{"compound": "monoclinic AgCuSnTe3", "space_group": "P2_1/m", "system": "H_i^0, 24-atom cell", "method": "DFT-HSE06", "density of states within about 0.4 eV of the Fermi level [states/eV per atom]": 0.302}
{"compound": "rhombohedral ordered Hf0.125Zr0.25Ti0.625N", "space_group": "R3m", "method": "BLYP", "density of states within about 0.4 eV of the Fermi level [states/eV per atom]": 0.417}
{"compound": "monoclinic CoGe4Ni7", "space_group": "Pm", "system": "Cu_Ni (site 2 of 7), 1 in 14", "method": "BEEF-vdW", "density of states within about 0.4 eV of the Fermi level [states/eV per atom]": 0.494}
{"compound": "V2Al3", "space_group": "P4132", "method": "DFT-PBEsol", "density of states within about 0.4 eV of the Fermi level [states/eV per atom]": 0.964, "shear modulus (Hill average) [GPa]": 59.27, "Young's modulus (Hill average) [GPa]": 154.6, "elastic constant C11 [GPa]": 204.2, "elastic constant C12 [GPa]": 94.84, "elastic constant C44 [GPa]": 62.55}
{"compound": "monoclinic HgPbSn2Te4", "space_group": "P2/m", "method": "BEEF-vdW", "density of states within about 0.4 eV of the Fermi level [states/eV per atom]": 0.361}
{"compound": "tetragonal Al5Pt", "space_group": "I4/mcm", "system": "Co_Pt, 1 in 4", "method": "DFT-PBEsol", "remark": "doubtful", "density of states within about 0.4 eV of the Fermi level [states/eV per atom]": 0.290}
{"compound": "trigonal Mo5NbP7Ta", "space_group": "P3m1", "system": "As_P (site 2 of 7), 1 in 21", "method": "r²SCAN+D3(BJ)-ATM+SOC", "density of states within about 0.4 eV of the Fermi level [states/eV per atom]": 0.418}
{"compound": "triclinic TaW", "space_group": "P-1", "method": "DFT (LDA)", "density of states within about 0.4 eV of the Fermi level [states/eV per atom]": 0.710}
{"compound": "Mo3VSe8", "space_group": "P-6m2", "method": "DFT-HSE06", "density of states within about 0.4 eV of the Fermi level [states/eV per atom]": 0.041, "spin polarisation near the Fermi level [%]": 27.59, "largest spin moment on one atom [μB]": 1.250}
{"compound": "tetragonal Ga4Ir2Rh", "space_group": "I4/mmm", "method": "DFT-PBEsol", "density of states within about 0.4 eV of the Fermi level [states/eV per atom]": 0.434}
{"compound": "MgLa2Rh3Ge4", "space_group": "P-4m2", "system": "neutral Rh vacancy (5-fold site), 30-atom cell", "method": "optB88-vdW", "density of states within about 0.4 eV of the Fermi level [states/eV per atom]": 0.607}
{"compound": "trigonal ordered Hf0.75Zr0.25S1.25Te0.75", "space_group": "P3m1", "system": "Bi_Te (site 3 of 3), 1 in 12", "method": "r²SCAN+D3(BJ)", "density of states within about 0.4 eV of the Fermi level [states/eV per atom]": 0.211}
{"compound": "rhombohedral Ni2Se3", "space_group": "R-3c", "method": "TASK", "density of states within about 0.4 eV of the Fermi level [states/eV per atom]": 0.555}
{"compound": "trigonal Al3Ge2Mg3Zn", "space_group": "P31m", "system": "Zn_Al^0, 27-atom cell", "method": "r²SCAN+SOC", "density of states within about 0.4 eV of the Fermi level [states/eV per atom]": 0.247}
{"compound": "Pt4Zn3Ga", "space_group": "C2/m", "method": "DFT-HSE06", "density of states within about 0.4 eV of the Fermi level [states/eV per atom]": 0.176}
{"compound": "tetragonal Ag2NiO2Se2Sr2", "space_group": "I4/mmm", "system": "V_Ag^0, 36-atom cell", "method": "BEEF-vdW", "density of states within about 0.4 eV of the Fermi level [states/eV per atom]": 0.648, "spin polarisation near the Fermi level [%]": -24.06}
{"compound": "monoclinic In11Sr3", "space_group": "C2/m", "system": "La_Sr (12-fold site), 1 in 6", "method": "rMS-RPBEl", "density of states within about 0.4 eV of the Fermi level [states/eV per atom]": 0.368}
{"compound": "orthorhombic ordered CaZn2Ga1.5Al0.5", "space_group": "C222", "system": "Ge_Ga (5-fold site), 1 in 9", "method": "HSEsol", "density of states within about 0.4 eV of the Fermi level [states/eV per atom]": 0.267}
{"compound": "triclinic InLa3Sn3", "space_group": "P-1", "method": "DFT-r2SCAN", "density of states within about 0.4 eV of the Fermi level [states/eV per atom]": 0.644}
{"compound": "hexagonal B2Ta", "system": "Ti_Ta, 1 in 8", "method": "TPSS", "density of states within about 0.4 eV of the Fermi level [states/eV per atom]": 0.308}
{"compound": "cubic RhZn7", "space_group": "Fm-3m", "system": "C_i^0, 32-atom cell", "method": "DFT-r2SCAN", "density of states within about 0.4 eV of the Fermi level [states/eV per atom]": 0.282}
{"compound": "rhombohedral C2N3NbZr4", "space_group": "R3m", "system": "Sn_Zr (site 2 of 4), 25% Sn", "method": "MVS", "density of states within about 0.4 eV of the Fermi level [states/eV per atom]": 0.195}
{"compound": "rhombohedral In4Pd3Pt", "space_group": "R-3m", "system": "V_Pd^0 (8-fold site), 32-atom cell", "method": "DFT-r2SCAN", "density of states within about 0.4 eV of the Fermi level [states/eV per atom]": 0.355}
{"compound": "tetragonal CaNiSi3", "space_group": "I4mm", "system": "V_Si^0 (5-fold site), 25-atom cell", "method": "DFT (LDA)", "density of states within about 0.4 eV of the Fermi level [states/eV per atom]": 0.293}